Simulation summary

1. Cs3KTe2 in Cmcm: DFT (r2SCAN) ω$_{max}$(Γ) without LO-TO splitting 163 1/cm